First-principles data

glassy Ga2O3, Ga atom (bonded to 5 O and 1 H; to 5 O without the defect; 2.05 Å from the defect) at interstitial H (charge -1; as H on metal; nearest metals Ga at 1.6 Å, Ga at 2.0 Å, Ga at 3.1 Å, Ga at 3.6 Å and Ga at 3.6 Å) by HSE06 on r²SCAN geometries (remark: such values missed their lab check; a learned potential made the glass; usually not the lowest form at this charge) -> ⁷¹Ga NMR quadrupolar coupling parameter C_Q -12.7 MHz
Ni2Al3 (P-3m1), Ti migration by the vacancy mechanism, on Ni's site, paired with a vacancy of Ni by r2SCAN (remark: not checked against measurements) -> vacancy–solute binding energy, positive for attraction 1.39 eV
Si2Cl6* dissociation to 2 SiCl3* on the Si termination of NbSi2(10-12), precovered with 13.7 F per nm², 1.53 nm² surface supercell by optB88-vdW//rev-vdW-DF2 (remark: the same calculation in rev-vdW-DF2 missed its lab check on clean surfaces' barriers; the barrier may be too high, as the path starts above the reactants' lowest state; the surface itself rearranges; the layer rearranges into a higher form than its reference, and a lower one may exist; may include a further rebuilding of the surface; no saddle, and the path may rise further) -> barrier along the proposed path, relative to the gas-phase reactant 2.51 eV
pristine (110) surface of rutile SnO2, ordered monolayer of the phosphonic acid C12H24F3O3P (R-PO(OH)2 → RPO3H* + H*, R = 12,12,12-trifluorododecyl, H* on a surface anion), Γ = 3.11 molecules nm⁻², 2/cell by r²SCAN+rVV10 on rev-vdW-DF2 geometries (remark: this kind of calculation missed its lab check; sensitive to the slab's thickness; such changes were mostly too negative; a proton has passed between the heads, so the equation gives their average form) -> WF shift vs. uncoated substrate (flat-band vacuum-level step) -0.79 eV
Ti(C6H6)2* → Ti(C6H6)* + C6H6* on N/Ti-terminated TiN(100) by harmonic transition-state theory on optB88-vdW//rev-vdW-DF2 (remark: the same calculation in rev-vdW-DF2 missed its lab check on barriers; the path may rise further; only an estimate, as no saddle converged) -> lg(k_fwd/s⁻¹) at 200 °C -6.1, lg(k_fwd/s⁻¹) at 300 °C -2.6, lg(k_fwd/s⁻¹) at 400 °C -0.1, common logarithm of the rate constant of the back reaction in s⁻¹ per site, at 300 °C and unit coverages -2.8, log10 of the fraction of gas-phase collisions with the surface that lead to reaction at 300 °C -10.3
In at the Σ13 (431)[-111] symmetric tilt grain boundary in bcc Mo, one solute atom per 1.01 nm² by r2SCAN (remark: not checked against measurements) -> free-surface segregation energy, ΔE_seg^FS, relative to substitutional solute in bulk Mo, with the solute where cleavage leaves it (negative = segregation favored) -2.21 eV
atomic H adsorbed on Si-terminated CoSi2(111) precovered with 2.7 (Cp) per nm², 1.49 nm² surface supercell by rev-vdW-DF2 (remark: this method missed its lab check on clean surfaces; the search may have missed a lower arrangement of the layer) -> ΔEf (vs. H2(g)) -0.36 eV
Ga(OH)2(H2O)-PH2 + H2O2 reaction in water (Ga–P bond oxidation, cluster model of GaP), 4 extra explicit H2O, [etchant] = 1 M, multistep oxidation pathway by ωB97M-V/C-PCM//B3LYP-D4 (remark: this method missed its lab check; the change with temperature is unreliable; probably too high, as this functional overestimates saddles with a long O-O bond; the metal has fewer neighbors than in many solids, so may react far more easily than its film; the metal may hold too few waters; ωB97M-V's barriers on metals are below measured ones) -> common logarithm of the transition-state theory (TST) rate per bond per second in 1 molar etchant at 80 °C -3.0
gas-phase ion-pair formation e⁻ + Si(NMe2)2 → Si(NMe2)⁻ + NMe2⁺ (rearranged) + e⁻ by ωB97M-V//ωB97X-D3(BJ) (remark: not checked against measurements; a ground state's spin is unsure) -> reaction threshold energy from thermochemistry at 0 K 9.30 eV
α-cristobalite SiO2(101) slab with single (Q3) silanols at a coverage of 4.9 nm⁻², surface O atom (bonded to Si, and to Fe of the adsorbate; 0.3 Å below the adsorbate-free surface's top heavy atom) beside the adsorbed product of the step O-Fe(C5H5)* + HCOOH → O-Fe(O2CH)* + CpH (earlier: FeCp2 binds at O-H and loses Cp as CpH), adsorbed at a surface density of 0.61 × 10¹⁴ per cm² by HSE06 ΔSCF on r²SCAN+rVV10 geometries (remark: its lab check passed, but had no case like this; the product may have lower forms; less sure, as electrons probably drifted into a level that the hole pulls down) -> EB(O 1s) (adsorbate-free surface E_vac = 0, calibrated to one experimental line) 536.40 eV, binding energy offset of the oxygen 1s photoemission peak from the substrate's own peak -1.55 eV
a shorted capacitor of polar (Pca21) Hf0.5Zr0.5O2 (001) between Pd(110) electrodes, 8 cation planes thick, ordered alloy, fcc Pd strained to fit the film, abrupt single-domain model, polarization counted from cubic fluorite, polarized from bottom to top, with one O moved from the film's outermost layer into the electrode at the top interface, one per 79 Å², neutral cell, planes counted from the interface that the polarization points away from by r²SCAN+rVV10 (remark: not checked against measurements; an electrode reconstructed; the defect may be spread over several sites) -> layer-resolved density of states at EF for cation layer 7 0.0040 per eV per cation, layer-resolved density of states at EF for cation layer 8 0.061 per eV per cation
gas-phase silylation reaction CoCl2 + Si2H6 → Co(SiH3)Cl + SiH3Cl by transition-state theory with Eckart tunneling on CCSD(T)//ωB97X-D3(BJ) (remark: not checked against measurements; its basis overbinds saddles with such heavy atoms, so the barrier is probably too low) -> log10(k∞/cm³ molecule⁻¹ s⁻¹) at 100 °C -24.8, log10(k∞/cm³ molecule⁻¹ s⁻¹) at 200 °C -22.3, log10(k∞/cm³ molecule⁻¹ s⁻¹) at 300 °C -20.7, log10(k∞/cm³ molecule⁻¹ s⁻¹) at 400 °C -19.5
In-Ga-O in the amorphous phase (In:Ga at. ratio 1:2), Ga atom (bonded to 4 O; 3.59 Å from the defect) at an O vacancy (charge 0; the missing O was bonded to 2 In and 1 Ga; nearest metals Ga at 1.6 Å, In at 1.7 Å, In at 2.7 Å, In at 2.9 Å and Ga at 3.4 Å) by LAK on r²SCAN geometries (remark: such values missed their lab check; a learned potential made the glass) -> ⁷¹Ga NMR quadrupolar coupling parameter C_Q -6.8 MHz
polar orthorhombic (Pca21) Hf0.5Zr0.5O2 with Sc on 6.25% of the cation sites and H on 3.12% of the anion sites, stress-free, one quasi-random Hf15Zr15Sc2O62H2 cell by r²SCAN+rVV10 -> one third of the trace of the static dielectric tensor at fixed strain 22.5, clamped static relative permittivity along a (long axis) 19.7, κ along b (static, fixed strain) 23.6, ε33^S (static, polar axis c) 24.1
cubic InP (F-43m), (Cd_In + Cd_In) complex, charge -1, spin 1/2, about C2v symmetry, nucleus: Cd with 4 P at 2.54 to 2.60 Å, part of the defect, 2.6 Å from the atom with the most spin, mean of 2 alike by DD-PBE0 on HSE06 geometries (remark: probably depends on the cell's size) -> spin-up minus spin-down electron count in the atom's Voronoi cell 0.026 electrons
[Ru(SO4)2(H2O)4]²⁻ dissolved in water, octahedral, singlet, ligand bound by 2 sulfuryl O; ligand, in any protonation state: sulfate by B3LYP-D4/C-PCM with 12 explicit outer waters -> mean bond length from Ru to the ligand's sulfuryl O 2.128 Å, average ruthenium–water bond length 2.152 Å, H-bond count with outer waters (solute as donor) 4, number of H-bonds accepted from outer-shell waters 11